Calculated properties

- orthorhombic Ti3TaSi2 [Cmmm, #65]: DFT (PBEsol) calculated band gap 0.00 eV
- trigonal Rb2AgRhH6 [P-3m1, #164], -4.5% biaxial strain in (0001), no Poisson relaxation: PET-MAD-S 1.6 (machine-learned potential) energy relative to the unstrained cell 11.50 meV/atom, mean in-plane stress, positive in tension -2.753 GPa
- orthorhombic Ru2CoAl3 [Cmmm, #65]: r2SCAN meta-GGA formation energy -0.66 eV/atom
- tetragonal LaPt2Ge2 [I4/mmm, #139]: HSE06 hybrid DFT density of states within about 0.2 eV of the Fermi level 0.463 states/eV per atom
- Cs2RuClBr5 [I4mm]: PET-OMat-S (machine-learned potential) (remark: without LO-TO splitting) highest zone-center phonon 282 cm-1
- YOs2P2 [I4/mmm]: HSE12s calculated band gap 0.00 eV
- δ-AuSn [P63/mmc], +0.5% uniaxial strain along [0001]: r2SCAN meta-GGA lowest optical phonon at the zone centre (negative if imaginary) 49.24 cm⁻¹
- Na2RbPS4 [I-42m]: SG4 volume 25.6 Å³/atom
- Hf3Se2 [I4/mmm]: DFT-LDA bulk modulus 81 GPa
- orthorhombic CaLaPd [Cmcm, #63]: DFT (PBEsol) lowest optical phonon at the zone centre (negative if imaginary) 49.16 cm⁻¹
- tetragonal Mg4Mn4Sn3Ge [I4mm, #107]: SCAN magnetic moment 1.27 μB/atom
- orthorhombic BaSc2S2Se2 [Cccm, #66]: MACE-MPA-0 (machine-learned potential) lowest optical phonon at the zone centre (negative if imaginary) 26.11 cm⁻¹
- VPd3 [Pm-3m], +1.6% biaxial strain in the (111) plane: WC (remark: not the ground state) density of states within about 0.2 eV of the Fermi level 1.228 states/eV per atom, mean Fermi velocity 2.133 10⁵ m/s, spin polarisation near the Fermi level 87.73 %, largest spin moment on one atom 1.375 μB
- cubic Ru4NiRh3P4 [P-43m, #215]: HSEsol shear modulus (Hill average) 68.28 GPa, Young's modulus (Hill average) 189.5 GPa, elastic constant C11 555.2 GPa, elastic constant C12 143.9 GPa, elastic constant C44 25.37 GPa, Poisson's ratio (Hill average) 0.388
- tetragonal PtAu2Cu4 [I4/mmm, #139]: MACE-MPA-0 (machine-learned potential) elastic constant C44 70.68 GPa, Poisson's ratio (Hill average) 0.337, longitudinal speed of sound in a polycrystal 3.893 km/s, transverse speed of sound in a polycrystal 1.932 km/s, elastic Debye temperature 257.2 K
- tetragonal Zn2SiO4 [I-42m, #121]: HSE06 hybrid DFT calculated band gap 4.59 eV [experiment: Zn2SiO4 (willemite, R-3): band gap 5.4 eV]
- Ru2RhCo [P2/m]: r2SCAN meta-GGA mean distance from the Co site to its 12 nearest neighbours 2.626 Å
- La4Au2Zn3Ag3 [Fmm2]: vdW-DF-cx (remark: doubtful: it includes the strain energy of another functional's geometry) energy of mixing from La2AuAg3 and La2AuZn3 in the Pmm2 structure -15.38 meV/atom
- Ni3C [R-3c]: HSE06 hybrid DFT (remark: without LO-TO splitting) highest zone-center phonon 698 cm-1
- hexagonal Y2Ni2GeSi [P-6m2, #187]: PET-OMat-S (machine-learned potential) lowest optical phonon at the zone centre (negative if imaginary) 45.24 cm⁻¹
- monoclinic Cs2RbTlPd2S4 [Cm, #8], +3.38% [001]/[010] shear strain: DFT (PBEsol) (remark: doubtful) mean electronic relative permittivity 7.460, long-wavelength refractive index (mean over directions) 2.731
- rhombohedral La2PtAu [R3m, #160]: r2SCAN meta-GGA density of states within about 0.2 eV of the Fermi level 0.594 states/eV per atom, mean Fermi velocity 3.619 10⁵ m/s, Drude plasma energy (mean over directions) 3.070 eV, Drude plasma energy (in the basal plane) 3.182 eV, Drude plasma energy (along c) 2.832 eV, resistivity times mean free path, ρλ (mean over directions) 24.75 10⁻¹⁶ Ω m²
- trigonal Mo2Si [P-3m1, #164]: vdW-DF2 density of states within about 0.2 eV of the Fermi level 0.812 states/eV per atom, mean Fermi velocity 5.007 10⁵ m/s
- rhombohedral BaPdCuGa [R3m, #160]: rev-vdW-DF2 (remark: without LO-TO splitting) highest zone-center phonon 211 cm-1
- rhombohedral Li2TiCl6 [R-3, #148]: r2SCAN+D3(BJ)-ATM (remark: doubtful) electron effective mass 3.58 m_e
- trigonal Sb4Se4BrCl3 [P3m1, #156], -2.4% [1-100] uniaxial strain: evGW@r2SCAN calculated smallest direct gap 1.661 eV
- orthorhombic YZn2Si [Amm2, #38], using the YZn2Ga cell parameters: r2SCAN+SOC density of states within about 0.2 eV of the Fermi level 0.286 states/eV per atom
- Mg2AsH [R-3m]: HSE06+BSE refractive index at 589 nm with excitons 2.888
- trigonal CuInSb [P3m1, #156]: SevenNet-l3i5 (machine-learned potential) volume 23.8 Å³/atom
- hexagonal ScRbO2 [P6_3/mmc, #194]: DFT (PBEsol) lowest optical phonon at the zone centre (negative if imaginary) -107.6 cm⁻¹
- orthorhombic Sn2GePb5 [Cmm2, #35]: AM05 density of states within about 0.2 eV of the Fermi level 0.225 states/eV per atom
- rhombohedral YTi3Al8 [R3m, #160]: r2SCAN meta-GGA (remark: doubtful) resistivity from phonons at 300 K (in the basal plane) 45.03 μΩ cm, resistivity from phonons at 300 K (along c) 50.90 μΩ cm, electron-phonon coupling constant λ 0.169, electrons' mean free path at 300 K 7.510 nm